DFT results

A silicon–vacancy defect pair (Si_Ga–V_Zn) in InGaZnO4 (P2/m) (Ga and Zn ordered in rows, charge -1, atom: Si with 4 O at 1.62 to 1.68 Å, part of the defect) was studied in r2SCAN, where its net Bader charge on Si in the ground state equals 3.20 e.
Within r2SCAN on r2SCAN+rVV10 geometries, a surface Si atom (bonded to H and 2 Si, and to C of the adsorbate; 1.4 Å below the adsorbate-free surface's top heavy atom) beside reacted EtCOOH (inserted into a surface Si-Si bond) on Si(100)-2×1 surface saturated with H–Si–Si–OH dimers, all oriented the same way within a row (surface coverage 0.85 nm⁻²) (remark: other products may be lower) is found to have a net Bader charge of the silicon atom in the ground state of 1.22 e and a QTAIM charge of Si in the presence of the core hole, including the hole's charge of -0.08 e.
A surface Si atom (bonded to 4 Ni and Si, and to N of the adsorbate; level with the adsorbate-free surface's top heavy atom; one of 2 alike) beside intact adsorbed benzotriazole on pristine NiSi(010) in the Pnma setting with b as the smallest lattice parameter (surface coverage 0.89 nm⁻²) was studied in r2SCAN on r2SCAN+rVV10 geometries (remark: the thin slab distorts; the surface is metastable, as it has a lower form), where its net Bader charge of the silicon atom in the ground state equals 0.95 e, its QTAIM charge of Si in the presence of the core hole, including the hole's charge equals 0.27 e and its initial-state ΔBE(Si 2p3/2) range across like atoms (max − min) equals 0.12 eV.
Within r2SCAN on r2SCAN+rVV10 geometries, a surface Si atom (bonded to 3 O, and to O of the adsorbate; 1.5 Å below the adsorbate-free surface's top heavy atom) beside reacted O3 (split into CH3O (with CH3 from the slab, with no bond to the surface) and O2 (on C and Si)) on amorphous SiO2 with 4.1 Si-CH3 groups/nm² (surface coverage 0.69 nm⁻²) (remark: one small patch, and a learned potential made the glass; other products may be lower) is found to have a net Bader charge of the silicon atom in the ground state of 3.20 e and a QTAIM charge of Si in the presence of the core hole, including the hole's charge of 3.42 e.
Within r2SCAN, a carbon–oxygen defect pair (C_N–O_i) in beta-Si3N4 (net charge -1, at the N lattice position having 3 Si atoms 1.73 to 1.74 Å away) is found to have a Si Bader charge (mean of 3 atoms, 2.1 Å from defect centre) of 3.00 e, a Bader atomic charge at a single Si site (distance to defect centre: 2.2 Å) of 3.10 e, a N Bader charge (mean of 2 atoms, 2.5 Å from defect centre) of -2.29 e, a N Bader charge (mean of 2 atoms, 2.8 Å from defect centre) of -2.31 e, a N Bader charge (mean of 3 atoms, 3.2 Å from defect centre) of -2.31 e and a N Bader charge (mean of 2 atoms, 3.5 Å from defect centre) of -2.32 e.
Within r2SCAN on r2SCAN+rVV10 geometries, a surface Si atom (bonded to 2 Co and 2 Si, and to S of the adsorbate; level with the adsorbate-free surface's top heavy atom; one of 2 alike) beside adsorbed atomic S on bare CoSi2(111), ending in a Si-Co-Si trilayer (coverage 0.91 per nm²) (remark: a bond of the surface opens) is found to have a net Bader charge of the silicon atom in the ground state of 0.60 e and a QTAIM charge of Si in the presence of the core hole, including the hole's charge of -0.23 e.
Within r2SCAN, an oxygen–phosphorus defect pair (O_C–P_C) in 4H-SiC (4H host, defect of charge +1 at the C site having 4 Si atoms 1.89 Å away) is found to have a Bader atomic charge at a single Si site (distance to defect centre: 3.3 Å) of 2.20 e, a Bader atomic charge at a single C site (distance to defect centre: 3.3 Å) of -2.71 e, a Bader atomic charge at a single C site (distance to defect centre: 3.4 Å) of -2.70 e, a Bader atomic charge at a single Si site (distance to defect centre: 3.6 Å) of 2.65 e, a C Bader charge (mean of 2 atoms, 3.9 Å from defect centre) of -2.75 e and a C Bader charge (mean of 2 atoms, 4.0 Å from defect centre) of -2.73 e.
Within r2SCAN, Ti-site Si at a (001) planar stacking fault (SF) in TiSi2 (Fddd) (1/4[110] translation, with b the shortest axis and c the longest) is found to have a net atomic charge of Si from Bader analysis, site nearest the fault plane of -0.16 e, a nearest-neighbour distance of Si at the site closest to the fault plane of 2.432 angstrom, a Bader charge of Si far from the fault of -0.09 e, a distance between Si and its closest neighboring atom, far from the fault of 2.431 angstrom and a V_rel (far from the fault) of 1.3 Å^3.